Calculated properties

- WO2Cl2 + In(CH3)3 → WO2(CH3)Cl + In(CH3)2Cl (gas-phase ligand exchange): ωB97M-V//ωB97X-D3(BJ) (remark: not checked against measurements) heat of reaction ΔH at 298 K -46.7 kJ/mol, reaction Gibbs energy ΔrG at 100 °C and 1 bar -46.2 kJ/mol, reaction Gibbs energy ΔrG at 200 °C and 1 bar -46.5 kJ/mol, reaction Gibbs energy ΔrG at 300 °C and 1 bar -46.8 kJ/mol, reaction Gibbs energy ΔrG at 400 °C and 1 bar -47.1 kJ/mol